PBE run on NbLi7O6 (R3, #146), +1% biaxial strain in the (10-10) plane (remark: doubtful) finished: electron effective mass = 2.60 m0
rev-vdW-DF2 run on GeF2 (Pnma), +1.5% uniaxial strain along [010] finished: electron effective mass = 1.02 m0
LDA run on rock-salt CsI finished: electron effective mass = 0.31 m0; vs expt.: CsI (CsCl type, Pm-3m): electron mass 0.42 m_e (band mass, not polaron mass)
r2SCAN+rVV10 run on SnPbO2 (Cmc21, #36), at 1.5 GPa (remark: doubtful: the k-points may have missed a band edge, or a crossing of bands) finished: electron effective mass = 0.29 m0
PBEsol run on ZrHfGeO6 (P3m1, #156) finished: electron effective mass = 1.05 m0
vdW-DF run on ordered GeS0.25Se0.75 (P4/mmm, #123) finished: electron effective mass = 0.16 m0
PBE run on Mn2LiKO4 (Pmm2, #25) (remark: doubtful) finished: electron effective mass = 1.76 m0
PBEsol+SOC run on rock-salt SrTe, +1.6% biaxial strain in the (001) plane (remark: doubtful) finished: electron effective mass = 0.35 m0